First-principles data

According to r2SCAN meta-GGA, Y5HfN6 (space group C2/m) has a mean atomic volume of 14.0 Å³ per atom. According to DFT-LDA, Ca2Zr2S3O3 (space group Fmm2) (remark: doubtful: it includes the strain energy of another functional's geometry) has a ΔE_f of -2.84 eV/atom. According to PBEsol0, C20H17ClN2O4 (space group P1) (at a pressure of 8 GPa) has a calculated energy gap of 4.57 eV. At the DD-RSH-CAM level, C19H14F6N2 (space group P-1) (at a pressure of 1 GPa) shows a calculated energy gap of 4.41 eV.